Computed values

At the PET-OMat-S (machine-learned potential) level, TiWO5 in Pmn21 (biaxially strained by +1% in the (010) plane) shows a strain-induced change in total energy of 3.573 meV/atom and an average in-plane stress (σxx + σyy)/2 (tensile > 0) of 4.119 GPa.

According to SevenNet-0 (machine-learned potential), RuCoAl in Cmcm (biaxially strained by +1% in the (001) plane) has a strain-induced change in total energy of 2.192 meV/atom and an average in-plane stress (σxx + σyy)/2 (tensile > 0) of 2.698 GPa.

At the PET-OMAD-S (machine-learned potential) level, Ti2Pt2SiGe in P-4m2 (-2.4% uniaxial strain along [100]) shows a strain-induced change in total energy of 5.412 meV/atom and a stress along the uniaxial loading direction (positive for tension) of -4.239 GPa.

At the Tersoff (force field) level, SiGe in P-6m2 (-1% biaxial strain in the (10-10) plane) shows a strain-induced change in total energy of 2.527 meV/atom and an average in-plane stress (σxx + σyy)/2 (tensile > 0) of -1.927 GPa.

At the rigid-ion Morse (force field) level, ordered Mg0.5Zn0.5O in P3m1 (uniaxial [0001] strain of +0.8%) shows a strain-induced change in total energy of 0.179 meV/atom and a stress along the uniaxial loading direction (positive for tension) of 0.594 GPa.

At the DFT-r2SCAN level, PtGe3Se3Te in P4/mmm (-1% uniaxial strain along [110]) shows a strain-induced change in total energy of 0.552 meV/atom and a stress along the uniaxial loading direction (positive for tension) of -0.776 GPa.

According to EAM (force field), FePtNi in P3m1 (biaxially strained by -0.8% in the (11-20) plane) has a strain-induced change in total energy of 1.278 meV/atom and an average in-plane stress (σxx + σyy)/2 (tensile > 0) of -2.098 GPa.

According to PET-OMAD-S (machine-learned potential), Ga2InP3 in P3m1 (biaxially strained by -1.5% in the (0001) plane) has a strain-induced change in total energy of 4.807 meV/atom and an average in-plane stress (σxx + σyy)/2 (tensile > 0) of -2.389 GPa.

At the PBE+D3(BJ) level, ZrCl4 in P2/c (+1.5% biaxial strain in the (010) plane, other dimensions held) shows a strain-induced change in total energy of 0.643 meV/atom and an average in-plane stress (σxx + σyy)/2 (tensile > 0) of 0.424 GPa.

According to MACE-MPA-0 (machine-learned potential), Ba3HfTi2O9 in P4/mmm (uniaxial [001] strain of +1%) has a strain-induced change in total energy of 0.981 meV/atom and a stress along the uniaxial loading direction (positive for tension) of 2.260 GPa.

At the DFT-PBEsol level, Ag2Cd in I4/mmm (biaxially strained by -1.5% in the (001) plane) (remark: doubtful) shows a strain-induced change in total energy of 2.652 meV/atom.

According to PET-MAD-S 1.6 (machine-learned potential), GeSi3 in P-4m2 (-1% biaxial strain in the (100) plane) has a strain-induced change in total energy of 2.392 meV/atom and an average in-plane stress (σxx + σyy)/2 (tensile > 0) of -1.844 GPa.

According to MACE-MPA-0+D3(BJ) (machine-learned potential), Sn2SSe3 in P-3m1 (+2% uniaxial strain along [1-100], other dimensions held) has a strain-induced change in total energy of 2.917 meV/atom and a stress along the uniaxial loading direction (positive for tension) of 1.839 GPa.

According to DFT-PBE, Cs2HgO2 in I4/mmm (biaxially strained by -2% in the (001) plane) has a strain-induced change in total energy of 2.315 meV/atom and an average in-plane stress (σxx + σyy)/2 (tensile > 0) of -0.531 GPa.

According to PET-OMat-S+D3(BJ) (machine-learned potential), HfZrSnS6 in P3m1 (+2.25% biaxial strain parallel to (0001), zero out-of-plane strain) has a strain-induced change in total energy of 11.47 meV/atom and an average in-plane stress (σxx + σyy)/2 (tensile > 0) of 3.490 GPa.

According to MACE-MPA-0 (machine-learned potential), Mn2HgSn in Pmmm (+3% biaxial strain in the (100) plane) has a strain-induced change in total energy of 7.292 meV/atom and an average in-plane stress (σxx + σyy)/2 (tensile > 0) of 2.224 GPa.

At the PET-MAD-S 1.6 (machine-learned potential) level, ordered Ge0.5Si0.5O2 in P21/c (biaxially strained by +2.4% in the (010) plane) shows a strain-induced change in total energy of 15.51 meV/atom and an average in-plane stress (σxx + σyy)/2 (tensile > 0) of 11.94 GPa.

According to SevenNet-0 (machine-learned potential), TiZr2Al in R-3m (uniaxial [11-20] strain of -0.8%) has a strain-induced change in total energy of -0.017 meV/atom and a stress along the uniaxial loading direction (positive for tension) of 0.035 GPa.

According to DFT-PBEsol, ordered Hf0.75Zr0.25O2 in I-42m (-3% uniaxial deformation along [001], cell otherwise fixed) has a strain-induced change in total energy of 11.92 meV/atom and a stress along the uniaxial loading direction (positive for tension) of -11.90 GPa.

According to DFT-r2SCAN, ordered W0.75Mo0.25O3 in Pmm2 (biaxially strained by -1.6% in the (001) plane) has a strain-induced change in total energy of 9.425 meV/atom and an average in-plane stress (σxx + σyy)/2 (tensile > 0) of -6.549 GPa.

According to DFT-PBEsol, Ba3ZrTi2O9 in Pmm2 (+2% uniaxial strain along [001], other dimensions held) has a strain-induced change in total energy of 2.622 meV/atom and a stress along the uniaxial loading direction (positive for tension) of 3.355 GPa.

According to PET-OMat-S (machine-learned potential), a sheet of Hf2VSe6 (ε_biax = -0.5% in plane) has a strain-induced change in total energy of 0.437 meV/atom and an avg. in-plane σ2D (tension > 0) of -0.366 N/m.

According to SevenNet-0+D3(BJ) (machine-learned potential), Lu2AsPO8 in I-4m2 (biaxially strained by -1.6% in the (100) plane) has a strain-induced change in total energy of 7.327 meV/atom and an average in-plane stress (σxx + σyy)/2 (tensile > 0) of -6.335 GPa.

According to DFT (LDA), ordered Mg0.25Cd0.75S in Amm2 (uniaxial [001] strain of -1.5%) has a strain-induced change in total energy of 0.432 meV/atom and a stress along the uniaxial loading direction (positive for tension) of -0.383 GPa.

At the DFT (LDA) level, a sheet of GeSSe (ε_biax = -3% in plane) (remark: doubtful) shows a strain-induced change in total energy of 16.43 meV/atom.

At the WC level, Cs2HgF4 in I4/mmm (biaxially strained by -3% in the (001) plane) shows a strain-induced change in total energy of 6.212 meV/atom and an average in-plane stress (σxx + σyy)/2 (tensile > 0) of -1.572 GPa.

According to PET-OMat-S (machine-learned potential), Hf2TiN3 in Immm (biaxially strained by -1.6% in the (001) plane) has a strain-induced change in total energy of 8.945 meV/atom and an average in-plane stress (σxx + σyy)/2 (tensile > 0) of -8.245 GPa.

At the DFT-PBE level, ordered Cd0.25Mg0.25Zn0.5Te in Pmm2 (uniaxial [010] strain of +3%) shows a strain-induced change in total energy of 3.873 meV/atom and a stress along the uniaxial loading direction (positive for tension) of 1.300 GPa.

At the DFT-PBE level, ordered CdS0.5Se0.5 in P3m1 (biaxially strained by -4.5% in the (0001) plane) shows a strain-induced change in total energy of 30.91 meV/atom and an average in-plane stress (σxx + σyy)/2 (tensile > 0) of -4.020 GPa.

At the PET-OMat-S (machine-learned potential) level, HfSnS4 in Cmmm (biaxially strained by +1% in the (001) plane) shows a strain-induced change in total energy of 1.479 meV/atom and an average in-plane stress (σxx + σyy)/2 (tensile > 0) of 1.000 GPa.

According to rigid-ion Morse (force field), Ba2TiSnO6 in P4mm (+2% biaxial strain parallel to (001), zero out-of-plane strain) (remark: doubtful) has a strain-induced change in total energy of 11.37 meV/atom and an average in-plane stress (σxx + σyy)/2 (tensile > 0) of 6.429 GPa.

At the DFT-PBEsol level, HfNbTi2O8 in Cm (biaxially strained by +0.8% in the (100) plane) shows a strain-induced change in total energy of 1.285 meV/atom and an average in-plane stress (σxx + σyy)/2 (tensile > 0) of 2.188 GPa.